Relaxed structures from a DFT study of a regular Si-O bond near the interface of SiO2 on Si0.75Ge0.25(001) strained to Si

They can include metastable forms and reference structures, such as a clean host or a free molecule. Learned potentials proposed many of the starting structures, and made any amorphous part.

A reaction's end (Ge20H9NO69Si113), relaxed in r2SCAN:
212
Lattice="10.8886 0 0 0 10.8886 0 0.5327 0.1803 30.2467" pbc="T T T"
O 2.816 8.205 0.14
O 8.33 2.717 0.238
Si 4.417 4.121 0.637
Si 1.658 7.109 0.585
Si 3.936 9.327 0.62
Si 1.289 1.297 0.709
Si 7.458 7.389 0.747
Si 9.147 9.115 0.738
Si 7.254 1.575 0.761
Si 9.445 3.79 0.823
Si 2.817 5.423 1.833
Si 5.585 8.213 1.929
Si 2.831 0.049 1.962
Si 8.327 5.535 1.954
Si 0.1 8.212 1.956
Si 5.691 2.778 2.054
Si 8.296 10.858 2.088
Si 0.05 2.623 2.169
Si 4.208 6.784 3.245
Si 4.22 1.41 3.318
Si 1.507 4.081 3.309
Si 1.475 9.561 3.332
Si 7.01 4.163 3.389
Si 9.705 6.814 3.365
Si 6.855 9.558 3.398
Si 9.618 1.288 3.508
Si 2.875 8.179 4.641
Si 2.88 2.767 4.7
Ge 0.145 5.419 4.75
Ge 5.539 5.455 4.73
Si 8.3 8.194 4.7
Ge 5.513 0.029 4.781
Si 8.317 2.766 4.769
Ge 0.13 10.829 4.827
Ge 1.524 1.401 6.138
Si 4.198 4.084 6.141
Ge 1.542 6.842 6.118
Ge 6.947 6.846 6.134
Si 4.157 9.505 6.128
Ge 6.936 1.421 6.162
Si 9.668 4.066 6.168
Si 9.616 9.486 6.176
Si 11.018 2.729 7.545
Si 5.553 2.764 7.538
Si 8.306 5.435 7.509
Si 2.877 5.451 7.524
Si 5.545 8.199 7.516
Si 11.008 8.161 7.518
Si 2.846 10.877 7.52
Si 8.3 10.897 7.529
Si 4.189 1.384 8.856
Si 9.643 1.374 8.909
Si 1.521 4.072 8.872
Si 6.954 4.088 8.89
Si 4.208 6.832 8.9
Si 9.653 6.799 8.865
Si 1.481 9.517 8.88
Si 6.921 9.547 8.87
Ge 11.012 5.408 10.243
Si 8.297 8.18 10.197
Ge 5.528 10.91 10.25
Si 2.883 2.74 10.253
Si 8.303 2.75 10.285
Ge 5.58 5.445 10.282
Si 2.85 8.197 10.268
Ge 10.998 10.861 10.29
Si 9.594 9.474 11.64
Ge 1.543 1.369 11.669
Ge 6.891 1.409 11.688
Si 4.214 4.071 11.674
Si 9.673 4.074 11.68
Ge 1.501 6.792 11.666
Ge 6.979 6.858 11.676
Si 4.176 9.561 11.665
Si 11.041 2.716 13.029
Si 8.369 5.478 13.049
Si 10.928 8.103 13.009
Si 5.556 8.241 13.005
Si 8.224 10.826 12.983
Si 5.529 2.778 13.133
Si 2.906 5.433 13.053
Si 2.863 10.88 13.114
Si 9.622 1.284 14.234
Si 1.407 9.434 14.309
Si 1.56 4.049 14.392
Si 6.99 4.18 14.395
Si 4.239 6.896 14.372
Si 6.893 9.52 14.442
Si 4.188 1.387 14.532
Si 9.643 6.815 14.532
Si 8.376 2.738 15.59
Si 10.828 10.683 15.589
Si 2.76 8.145 15.725
Ge 11.115 5.41 15.82
Ge 5.766 5.707 15.768
Si 3.009 2.912 15.913
Si 8.235 8.206 15.872
Ge 5.6 10.924 15.905
O 1.003 0.815 16.338
Si 10.069 3.614 16.945
Si 7.348 1.268 17.04
Si 4.28 4.494 17.002
Si 3.922 9.636 17.059
Si 1.884 6.477 17.167
Si 9.421 9.668 17.213
O 8.584 0.265 17.364
Si 0.774 1.974 17.433
O 2.286 2.588 17.408
Ge 6.843 7.13 17.495
O 3.141 5.523 17.572
H 3.013 10.569 17.78
O 10.621 8.769 18.006
O 5.096 3.915 18.29
H 9.614 3.99 18.296
O 6.911 1.999 18.445
O 1.286 6.839 18.647
Si 5.205 8.522 18.599
O 11.21 1.239 18.811
N 8.496 9.516 19.046
H 7.506 9.757 19.024
Si 6.375 3.377 19.099
O 9.577 6.496 19.125
Si 10.815 7.576 19.086
O 7.581 4.469 19.204
Si 8.016 6.037 19.354
O 5.785 9.838 19.471
H 8.927 10.32 19.497
H 8.601 8.731 19.682
O 4.63 7.525 19.774
Si 10.941 1.241 20.391
O 5.857 3.067 20.587
O 11.01 8.186 20.58
O 9.335 1.113 20.724
O 7.775 6.39 20.949
O 0.647 2.6 20.983
Si 5.595 10.378 21.001
O 0.725 10.779 21.001
O 4.651 0.782 21.122
O 3.262 2.975 21.239
Si 4.514 7.643 21.388
Si 4.725 2.361 21.485
O 7.065 10.786 21.529
Si 10.972 9.423 21.618
O 1.571 4.948 21.691
Si 1.797 3.334 21.84
O 3 7.262 21.791
O 4.911 9.161 21.825
Si 8.594 0.226 21.886
O 9.402 9.711 21.954
O 5.511 6.632 22.149
Si 7.029 6.133 22.377
Si 2.314 6.05 22.61
O 7.038 4.573 22.844
O 5.226 2.591 23.01
O 0.854 9.088 22.983
O 8.683 1.004 23.277
O 1.594 2.787 23.343
O 3.485 5.233 23.368
O 7.679 7.007 23.58
O 1.328 6.641 23.74
Si 6.238 3.555 23.834
H 2.064 3.195 24.078
Si 0.665 8.04 24.199
O 10 7.774 24.452
O 7.218 2.61 24.703
Si 8.075 1.241 24.751
O 5.397 4.442 24.896
Si 3.946 5.138 24.905
Si 8.566 7.247 24.916
O 7.166 10.836 25.155
O 1.333 8.623 25.528
O 2.802 4.192 25.567
O 4.028 6.603 25.564
O 9.331 1.447 25.744
O 8.714 5.842 25.724
O 7.948 8.397 25.885
O 5.428 8.853 25.955
H 2.812 10.607 26.055
Si 6.873 9.581 26.154
O 0.764 2.711 26.384
Si 4.531 7.688 26.66
Si 2.131 9.459 26.661
Si 10.159 2.26 26.867
Si 2.042 3.579 26.857
O 9.351 3.635 27.186
Si 8.962 5.214 27.2
O 3.237 8.431 27.291
O 3.104 2.622 27.605
O 5.268 4.175 27.647
O 6.931 10.201 27.653
O 1.629 4.814 27.801
O 5.39 6.856 27.763
O 1.085 9.999 27.771
O 10.178 6.052 27.899
O 5.377 1.467 27.957
O 7.592 5.38 28.033
O 10.343 1.225 28.104
Si 4.567 2.834 28.256
Si 6.013 5.464 28.324
Si 6.153 0.254 28.718
Si 0.572 5.558 28.771
Si 11.018 10.802 28.8
O 9.912 9.776 29.406
O 1.37 6.762 29.496
O 5.096 10.216 29.523
H 7.71 7.336 29.557
O 7.218 0.957 29.699
O 4.439 3.123 29.844
O 10.905 4.476 29.825
O 5.771 5.378 29.93
H 2.351 2.43 29.977
O 0.962 0.372 30.099

A reaction's end (Ge20H9NO69Si113), relaxed in r2SCAN:
212
Lattice="10.8886 0 0 0 10.8886 0 0.5327 0.1803 30.2467" pbc="T T T"
O 2.813 8.207 0.143
O 8.323 2.72 0.238
Si 4.414 4.118 0.639
Si 1.658 7.111 0.592
Si 3.933 9.329 0.623
Si 1.287 1.29 0.708
Si 7.451 7.391 0.746
Si 9.145 9.115 0.738
Si 7.25 1.576 0.762
Si 9.441 3.787 0.826
Si 2.814 5.421 1.836
Si 5.578 8.213 1.931
Si 2.826 0.05 1.966
Si 8.319 5.536 1.951
Si 0.094 8.212 1.959
Si 5.684 2.776 2.057
Si 8.29 10.858 2.089
Si 0.04 2.613 2.17
Si 4.199 6.786 3.25
Si 4.209 1.413 3.319
Si 1.495 4.08 3.305
Si 1.464 9.566 3.335
Si 6.999 4.167 3.388
Si 9.693 6.816 3.363
Si 6.845 9.562 3.398
Si 9.605 1.288 3.516
Si 2.86 8.181 4.643
Si 2.866 2.769 4.699
Ge 0.13 5.419 4.745
Ge 5.528 5.457 4.733
Si 8.288 8.195 4.698
Ge 5.496 0.03 4.778
Si 8.301 2.769 4.77
Ge 0.116 10.829 4.834
Ge 1.508 1.407 6.141
Si 4.181 4.088 6.142
Ge 1.521 6.844 6.116
Ge 6.934 6.853 6.136
Si 4.139 9.512 6.13
Ge 6.911 1.427 6.159
Si 9.65 4.073 6.168
Si 9.596 9.485 6.18
Si 10.998 2.736 7.544
Si 5.53 2.767 7.543
Si 8.29 5.442 7.513
Si 2.856 5.455 7.519
Si 5.527 8.206 7.513
Si 10.988 8.159 7.523
Si 2.828 10.884 7.524
Si 8.268 10.899 7.519
Si 4.165 1.39 8.868
Si 9.607 1.379 8.888
Si 1.5 4.081 8.872
Si 6.931 4.098 8.89
Si 4.183 6.841 8.888
Si 9.634 6.799 8.881
Si 1.457 9.524 8.878
Si 6.895 9.555 8.875
Si 8.27 8.188 10.202
Si 2.849 2.748 10.259
Si 8.28 2.753 10.274
Ge 11.001 5.409 10.261
Ge 5.549 5.458 10.273
Si 2.832 8.204 10.261
Ge 5.5 10.913 10.266
Ge 10.945 10.863 10.266
Ge 1.47 1.373 11.642
Si 9.566 9.482 11.647
Ge 6.871 1.425 11.688
Si 4.183 4.094 11.668
Si 9.653 4.058 11.68
Ge 1.493 6.812 11.673
Ge 6.939 6.874 11.672
Si 4.14 9.562 11.679
Si 8.343 5.479 13.006
Si 10.908 8.112 13.014
Si 5.53 8.253 13.032
Si 8.192 10.834 12.99
Si 11.006 2.703 13.062
Si 5.492 2.794 13.115
Si 2.895 5.457 13.069
Si 2.758 10.874 13.076
Si 9.571 1.265 14.289
Si 4.05 1.418 14.431
Si 1.528 4.077 14.391
Si 6.972 4.202 14.359
Si 4.231 6.907 14.418
Si 1.36 9.429 14.362
Si 9.608 6.806 14.491
Si 6.858 9.561 14.465
Si 8.334 2.766 15.583
Si 10.84 10.737 15.684
Ge 11.072 5.43 15.813
Ge 5.842 5.751 15.781
Si 2.735 8.151 15.78
Si 8.295 8.259 15.832
Ge 5.399 10.968 15.792
Si 3.006 2.957 15.884
O 1.048 0.894 16.32
Si 7.01 1.423 16.91
Si 10.03 3.631 16.94
Si 4.33 4.518 16.964
Si 3.926 9.623 17.117
O 8.022 0.167 17.235
Si 1.859 6.451 17.185
Si 9.715 9.417 17.28
Si 0.788 2.047 17.428
O 2.292 2.674 17.397
O 3.174 5.549 17.422
Ge 6.975 7.169 17.51
O 10.741 8.203 17.779
H 3.017 10.515 17.894
H 7.657 10.478 17.933
H 9.567 3.976 18.294
O 6.716 2.084 18.377
O 5.015 4.046 18.362
Si 5.346 8.551 18.6
O 11.211 1.294 18.788
O 1.389 6.552 18.765
N 9.054 9.716 18.866
Si 6.295 3.453 19.121
Si 10.911 7.311 19.127
O 7.548 4.481 19.206
H 8.895 10.647 19.211
O 9.658 6.286 19.285
Si 8.052 6.019 19.409
O 5.943 9.859 19.443
H 9.23 9.089 19.63
O 4.744 7.541 19.758
Si 10.959 1.256 20.375
O 11.1 8.169 20.493
O 5.842 3.121 20.618
O 9.364 1.162 20.751
O 0.755 10.78 20.942
O 4.7 0.787 21.046
O 0.673 2.611 20.971
O 7.768 6.378 20.984
Si 5.674 10.396 20.957
O 3.266 2.947 21.271
Si 4.571 7.665 21.368
Si 4.734 2.345 21.489
Si 11.009 9.408 21.531
O 7.098 10.84 21.563
O 1.609 4.962 21.682
Si 1.804 3.345 21.847
O 3.052 7.265 21.75
O 4.959 9.191 21.779
O 9.43 9.676 21.836
Si 8.647 0.209 21.871
O 5.53 6.666 22.191
Si 7.035 6.134 22.412
Si 2.367 6.063 22.59
O 7.025 4.572 22.865
O 0.856 9.081 22.918
O 5.243 2.541 23.016
O 8.789 0.899 23.309
O 1.563 2.82 23.352
O 3.522 5.233 23.36
O 7.707 7 23.607
O 1.385 6.668 23.718
Si 6.25 3.516 23.833
H 2.021 3.233 24.091
Si 0.696 8.061 24.161
O 10.04 7.769 24.456
Si 8.121 1.201 24.744
O 7.27 2.572 24.653
O 5.395 4.371 24.912
Si 3.966 5.115 24.901
Si 8.606 7.246 24.931
O 7.187 10.819 25.163
O 1.375 8.687 25.466
O 2.794 4.202 25.561
O 4.074 6.577 25.562
O 8.75 5.838 25.735
O 9.345 1.432 25.769
O 7.987 8.392 25.905
O 5.457 8.834 25.957
H 2.853 10.637 26.101
Si 6.898 9.567 26.163
O 0.77 2.713 26.388
Si 2.152 9.472 26.648
Si 4.549 7.675 26.657
Si 10.171 2.256 26.88
Si 2.048 3.583 26.856
O 9.361 3.629 27.204
Si 8.975 5.209 27.212
O 3.241 8.415 27.265
O 3.113 2.626 27.597
O 5.278 4.174 27.655
O 6.936 10.193 27.662
O 1.636 4.811 27.81
O 5.393 6.855 27.781
O 1.084 9.978 27.757
O 10.184 6.05 27.92
O 5.382 1.465 27.958
O 7.599 5.38 28.035
O 10.368 1.225 28.12
Si 4.573 2.833 28.256
Si 6.021 5.462 28.333
Si 6.154 0.251 28.719
Si 0.581 5.553 28.782
Si 11.033 10.788 28.796
O 9.919 9.773 29.406
O 1.375 6.76 29.504
O 5.092 10.218 29.526
H 7.7 7.343 29.556
O 7.217 0.954 29.703
O 4.435 3.122 29.844
O 10.917 4.471 29.838
O 5.78 5.371 29.939
H 2.341 2.432 29.981
O 0.99 0.345 30.093

A reaction's end (Ge20H9NO69Si113), relaxed in r2SCAN:
212
Lattice="10.8886 0 0 0 10.8886 0 0.5327 0.1803 30.2467" pbc="T T T"
O 2.832 8.186 0.143
O 8.341 2.698 0.235
Si 4.43 4.1 0.624
Si 1.679 7.087 0.586
Si 3.953 9.31 0.614
Si 1.295 1.27 0.702
Si 7.265 1.551 0.745
Si 7.467 7.365 0.743
Si 9.159 9.092 0.732
Si 9.46 3.762 0.825
Si 2.834 5.401 1.833
Si 5.594 8.192 1.926
Si 2.84 0.028 1.958
Si 5.699 2.752 2.044
Si 8.335 5.511 1.95
Si 0.111 8.188 1.951
Si 8.303 10.836 2.081
Si 0.056 2.59 2.172
Si 4.215 6.766 3.247
Si 4.224 1.392 3.314
Si 1.512 4.06 3.303
Si 1.48 9.542 3.329
Si 7.011 4.14 3.384
Si 9.709 6.795 3.361
Si 6.86 9.54 3.393
Si 9.618 1.264 3.511
Si 2.877 8.16 4.641
Si 2.882 2.749 4.697
Ge 0.147 5.398 4.745
Ge 5.541 5.435 4.73
Si 8.303 8.175 4.695
Si 8.316 2.744 4.77
Ge 0.131 10.806 4.829
Ge 5.514 10.898 4.776
Ge 1.522 1.386 6.137
Si 4.193 4.07 6.142
Ge 1.537 6.825 6.116
Ge 6.947 6.83 6.132
Si 4.156 9.49 6.128
Ge 6.931 1.4 6.164
Si 9.665 4.05 6.167
Si 9.611 9.466 6.177
Si 5.545 2.746 7.537
Si 11.014 2.714 7.546
Si 2.867 5.436 7.527
Si 8.302 5.419 7.509
Si 11.001 8.142 7.518
Si 5.543 8.182 7.516
Si 2.844 10.863 7.519
Si 8.291 10.875 7.533
Si 4.18 1.373 8.861
Si 9.633 1.36 8.905
Si 1.509 4.061 8.883
Si 6.942 4.074 8.887
Si 4.199 6.821 8.898
Si 9.645 6.783 8.871
Si 1.471 9.506 8.874
Si 6.912 9.526 8.884
Si 8.287 8.152 10.212
Si 2.873 2.729 10.261
Si 8.289 2.735 10.279
Ge 5.563 5.426 10.28
Ge 10.994 5.394 10.26
Si 2.838 8.19 10.261
Ge 10.987 10.849 10.286
Ge 5.518 10.901 10.26
Si 9.587 9.463 11.638
Ge 1.518 1.366 11.672
Ge 6.882 1.407 11.696
Si 4.205 4.059 11.687
Si 9.639 4.057 11.69
Ge 1.5 6.785 11.664
Ge 6.961 6.822 11.687
Si 4.148 9.56 11.666
Si 11.019 2.716 13.037
Si 10.925 8.095 13.005
Si 5.53 8.225 12.981
Si 8.217 10.815 12.981
Si 2.892 5.423 13.061
Si 8.317 5.42 13.086
Si 2.842 10.895 13.123
Si 5.52 2.772 13.155
Si 9.593 1.29 14.248
Si 1.402 9.431 14.313
Si 1.526 4.056 14.402
Si 4.24 6.883 14.365
Si 6.855 9.516 14.405
Si 6.954 4.129 14.498
Si 9.626 6.788 14.49
Si 4.16 1.41 14.552
Si 10.87 10.743 15.582
Si 8.345 2.642 15.698
Si 2.778 8.151 15.706
Ge 11.062 5.405 15.825
Ge 5.736 5.734 15.833
Si 8.228 8.196 15.779
Si 2.99 2.965 15.931
Ge 5.563 10.905 15.886
O 1.039 0.83 16.371
Si 10.05 3.599 16.976
Si 7.27 1.146 17.145
Si 4.17 4.595 17.066
Si 1.781 6.573 17.137
Si 3.96 9.593 17.093
Si 9.375 9.733 17.055
O 2.29 2.616 17.433
Si 0.782 1.996 17.468
Ge 6.911 7.164 17.492
O 8.345 10.89 17.634
O 3.001 5.603 17.651
H 3.037 10.549 17.772
O 4.975 3.952 18.324
H 9.617 3.952 18.339
O 9.979 8.933 18.347
O 6.745 1.975 18.45
O 1.092 7.221 18.468
Si 5.358 8.579 18.631
O 11.198 1.258 18.833
Si 6.271 3.382 19.093
O 7.505 4.44 19.109
O 9.566 6.361 19.096
Si 10.568 7.648 19.158
Si 7.993 5.983 19.343
O 5.948 9.888 19.456
H 1.976 10.008 19.616
O 4.809 7.56 19.814
H 2.36 8.556 20.308
Si 10.822 1.515 20.398
N 2.046 9.501 20.494
O 5.776 3.124 20.594
O 10.86 8.132 20.65
O 9.223 1.431 20.7
O 0.557 2.952 20.766
O 7.778 6.274 20.937
O 4.636 0.785 21.037
Si 5.708 10.456 20.962
H 2.738 9.992 21.054
O 0.602 0.334 21.248
O 3.178 2.939 21.241
Si 4.694 7.697 21.433
Si 4.658 2.357 21.468
Si 11.138 9.587 21.45
O 1.7 5.132 21.551
O 7.089 10.974 21.558
Si 1.73 3.507 21.722
O 9.48 9.85 21.662
Si 8.666 0.334 21.789
O 3.164 7.355 21.821
O 5.053 9.232 21.818
O 5.621 6.68 22.248
Si 7.112 6.077 22.405
Si 2.395 6.154 22.586
O 7.034 4.519 22.858
O 0.829 9.227 22.929
O 5.164 2.565 22.992
O 1.357 3.025 23.216
O 8.8 0.949 23.277
O 3.496 5.262 23.362
O 7.851 6.93 23.56
O 1.376 6.768 23.663
Si 6.215 3.49 23.818
H 1.89 3.3 23.968
Si 0.708 8.172 24.127
O 10.081 7.854 24.526
O 7.197 2.518 24.646
Si 8.112 1.182 24.705
O 5.382 4.375 24.891
Si 3.948 5.108 24.897
Si 8.666 7.237 24.924
O 7.207 10.772 25.118
O 1.456 8.756 25.422
O 2.782 4.171 25.534
O 4.048 6.558 25.584
O 8.826 5.829 25.729
O 9.31 1.433 25.763
O 7.951 8.335 25.888
O 5.44 8.821 25.942
Si 6.893 9.539 26.131
H 2.912 10.676 26.186
O 0.768 2.672 26.366
Si 4.541 7.665 26.66
Si 2.184 9.493 26.656
Si 2.041 3.553 26.83
Si 10.163 2.235 26.864
O 9.384 3.621 27.213
Si 8.997 5.2 27.21
O 3.246 8.412 27.283
O 3.113 2.611 27.586
O 5.276 4.162 27.642
O 6.935 10.181 27.628
O 1.62 4.783 27.781
O 5.395 6.847 27.781
O 1.085 9.964 27.753
O 5.383 1.451 27.953
O 7.6 5.371 27.999
O 10.181 6.039 27.961
O 10.36 1.204 28.107
Si 4.573 2.82 28.242
Si 6.026 5.45 28.314
Si 6.166 0.233 28.698
Si 0.595 5.526 28.782
Si 11.032 10.774 28.787
O 9.925 9.754 29.403
O 1.409 6.724 29.499
O 5.114 10.198 29.519
H 7.716 7.313 29.554
O 7.234 0.934 29.683
O 4.438 3.11 29.832
O 10.952 4.442 29.85
O 5.8 5.349 29.925
H 2.354 2.413 29.979
O 0.985 0.337 30.088

A reaction's end (Ge20H9NO69Si113), relaxed in r2SCAN:
212
Lattice="10.8886 0 0 0 10.8886 0 0.5327 0.1803 30.2467" pbc="T T T"
O 2.845 8.216 0.138
O 8.352 2.726 0.236
Si 4.433 4.128 0.619
Si 1.687 7.122 0.586
Si 3.966 9.336 0.615
Si 1.309 1.295 0.69
Si 7.278 1.578 0.747
Si 9.174 9.113 0.74
Si 9.463 3.796 0.834
Si 7.482 7.392 0.75
Si 2.843 5.431 1.828
Si 5.611 8.222 1.929
Si 2.857 0.059 1.953
Si 5.712 2.784 2.037
Si 8.347 5.541 1.962
Si 0.129 8.22 1.959
Si 8.322 10.866 2.079
Si 0.076 2.623 2.161
Si 4.233 6.794 3.242
Si 4.245 1.422 3.309
Si 1.532 4.088 3.3
Si 1.502 9.575 3.329
Si 7.025 4.166 3.385
Si 9.732 6.822 3.364
Si 6.884 9.569 3.393
Si 9.642 1.296 3.502
Si 2.902 8.193 4.638
Si 2.907 2.781 4.693
Ge 0.174 5.429 4.744
Ge 5.562 5.467 4.728
Si 8.331 8.207 4.696
Ge 5.541 0.042 4.772
Si 8.342 2.775 4.765
Ge 0.155 10.845 4.822
Ge 1.549 1.419 6.131
Si 4.221 4.1 6.14
Ge 1.568 6.855 6.114
Ge 6.976 6.86 6.126
Si 4.189 9.521 6.123
Ge 6.963 1.428 6.161
Si 9.694 4.081 6.161
Si 9.646 9.501 6.172
Si 0.16 2.751 7.539
Si 5.58 2.78 7.531
Si 2.902 5.47 7.525
Si 8.337 5.453 7.502
Si 0.154 8.183 7.515
Si 5.579 8.215 7.51
Si 2.877 10.898 7.509
Si 8.327 10.904 7.529
Si 4.21 1.409 8.85
Si 9.675 1.39 8.893
Si 1.542 4.099 8.878
Si 6.984 4.104 8.88
Si 9.678 6.828 8.856
Si 4.242 6.851 8.894
Si 1.528 9.535 8.875
Si 6.948 9.555 8.88
Ge 11.037 5.455 10.241
Si 8.322 8.183 10.214
Ge 5.545 10.931 10.24
Si 2.914 2.771 10.255
Si 8.332 2.762 10.267
Ge 5.609 5.459 10.274
Si 2.908 8.226 10.271
Ge 11.039 10.884 10.267
Si 9.643 9.501 11.615
Ge 1.577 1.389 11.658
Ge 6.903 1.435 11.669
Si 4.25 4.101 11.683
Si 9.685 4.108 11.65
Ge 1.554 6.828 11.658
Ge 6.999 6.845 11.697
Si 4.232 9.585 11.693
Si 8.249 10.845 12.933
Si 11.083 2.786 12.974
Si 10.989 8.151 12.989
Si 5.622 8.26 13.042
Si 5.56 2.8 13.146
Si 8.358 5.431 13.079
Si 2.959 5.484 13.06
Si 2.898 10.916 13.122
Si 9.587 1.406 14.119
Si 1.412 9.522 14.326
Si 1.609 4.074 14.362
Si 9.692 6.811 14.434
Si 4.261 6.958 14.416
Si 6.968 4.161 14.506
Si 7.044 9.507 14.455
Si 4.232 1.418 14.553
Si 10.794 10.906 15.466
Si 8.402 2.675 15.675
Ge 11.14 5.447 15.732
Si 2.761 8.226 15.773
Si 3.048 2.982 15.918
Ge 5.78 5.783 15.855
Si 8.492 8.225 15.873
Ge 5.67 10.885 15.855
O 0.971 1.062 16.205
Si 10.061 3.728 16.923
Si 7.327 1.166 17.124
Si 4.199 4.627 17.065
Si 4.088 9.605 17.108
Si 1.771 6.582 17.164
Si 9.94 9.563 17.233
Si 0.772 2.138 17.407
O 2.315 2.664 17.415
H 1.319 10.365 17.378
Ge 7.078 7.137 17.494
O 3.015 5.621 17.645
N 0.708 9.651 17.735
O 8.402 10.851 17.807
H 3.301 10.624 17.867
H 9.567 4.112 18.248
O 4.978 3.949 18.329
O 6.755 1.959 18.432
O 0.955 7.01 18.512
Si 5.468 8.509 18.614
O 9.573 8.616 18.628
H 1.065 9.355 18.632
H 7.969 10.441 18.581
O 11.175 1.402 18.768
Si 6.248 3.348 19.107
O 7.49 4.379 19.198
Si 10.5 7.451 19.307
Si 7.969 5.915 19.435
O 9.586 6.122 19.44
O 6.08 9.803 19.49
O 4.83 7.495 19.753
Si 10.87 1.234 20.336
O 5.754 3.055 20.598
O 9.271 1.123 20.676
O 11.026 8.04 20.731
O 0.633 10.71 20.841
O 4.625 0.73 20.98
O 0.58 2.536 21.045
O 7.603 6.313 20.976
Si 5.647 10.372 20.967
O 3.179 2.877 21.281
Si 4.548 7.63 21.351
Si 4.652 2.277 21.473
O 1.549 4.921 21.645
O 3.012 7.217 21.635
Si 10.9 9.404 21.593
O 7.008 10.889 21.647
O 4.899 9.167 21.752
Si 8.578 0.236 21.86
Si 1.727 3.306 21.867
O 9.324 9.688 21.868
O 5.453 6.668 22.27
Si 6.947 6.085 22.437
Si 2.301 6.058 22.518
O 6.928 4.516 22.858
O 5.176 2.461 22.997
O 0.78 9.211 22.996
O 8.775 0.977 23.272
O 3.441 5.242 23.331
O 1.506 2.839 23.392
O 1.332 6.724 23.618
O 7.674 6.928 23.613
Si 6.162 3.453 23.824
H 1.955 3.292 24.114
Si 0.65 8.086 24.151
O 9.996 7.764 24.423
Si 8.11 1.208 24.723
O 7.189 2.537 24.666
O 5.295 4.318 24.882
Si 3.904 5.127 24.865
Si 8.584 7.209 24.922
O 7.229 10.783 25.127
O 2.718 4.25 25.547
O 4.073 6.586 25.523
O 1.331 8.615 25.499
O 9.331 1.462 25.749
O 8.77 5.81 25.73
O 7.962 8.346 25.905
O 5.45 8.846 25.937
H 2.82 10.594 26.029
Si 6.904 9.553 26.143
O 0.766 2.711 26.414
Si 4.55 7.675 26.627
Si 2.138 9.444 26.631
Si 10.161 2.253 26.882
Si 2.046 3.589 26.859
O 9.36 3.624 27.232
Si 8.994 5.208 27.217
O 3.245 8.408 27.249
O 3.151 2.639 27.55
O 5.324 4.174 27.636
O 6.952 10.197 27.635
O 5.402 6.854 27.745
O 1.664 4.801 27.845
O 1.103 9.983 27.754
O 5.403 1.468 27.95
O 10.212 6.05 27.908
O 7.623 5.41 28.041
O 10.349 1.2 28.105
Si 4.601 2.842 28.232
Si 6.04 5.474 28.315
Si 6.183 0.254 28.703
Si 0.602 5.565 28.788
Si 11.041 10.783 28.79
O 9.942 9.755 29.404
O 1.395 6.779 29.5
O 5.129 10.22 29.518
H 7.736 7.342 29.56
O 7.252 0.958 29.682
O 4.447 3.139 29.819
O 10.931 4.497 29.852
O 5.787 5.39 29.921
H 2.365 2.424 29.951
O 0.992 0.358 30.086
